* gaseous triethoxyborane (B(OEt)3), O atom (bonded to B and C; one of 3 alike), isolated molecule: RPBE ΔSCF on r2SCAN+rVV10 geometries O 1s binding energy (referenced to the vacuum level, calibrated to one measured line) 537.82 eV, O 1s chemical shift referenced to the oxygen atom bonded to 2 H in the free H2O molecule -2.08 eV